DFT results

antipolar orthorhombic (Pbca) ZrO2 with N on 1.56% of the anion sites and H on 1.56% of the anion sites, Zr32O62NH periodic cell, no epitaxial constraint, relaxed lattice
functional: r2SCAN+rVV10
effective CN of Zr: 6.8
mean Zr bond length: 2.150 angstrom
effective CN of O: 3.4
mean O bond length: 2.147 angstrom
effective CN of N: 4.0
mean N bond length: 2.139 angstrom